Formula; Symmetry; System; Theory; Remark; Result
CoMoF₇; P1̄, no. 2; -; HSE06+D3; -; volume 14 Å³ per atom
Mo₃O₅; Pnnm, no. 58; no spin; r2SCAN; -; calculated band gap 0.4 eV
CaBiFeO₄; Pbca, no. 61; -; r2SCAN+U; -; net magnetic moment 0.0 μB per atom
Mo₃CrRh₁₁Pt; Pmm2, no. 25; -; r2SCAN; -; "shear modulus 132 GPa; Young's modulus 341 GPa"
Lu₂TeO₆; C2/c, no. 15; no spin; r2SCAN; -; volume 12 Å³ per atom
La3GaP4; P2/m; -; r2SCAN+rVV10; -; formation energy -1.4 eV per atom
AgBI4; I-4; -; the RPA on the volume (on r2SCAN's orbitals); -; volume by the RPA 35.12 Å³ per atom
FeGa₂Sn; C222₁, no. 20; -; r2SCAN; the magnetic order is undecided; net magnetic moment 0.5 μB per atom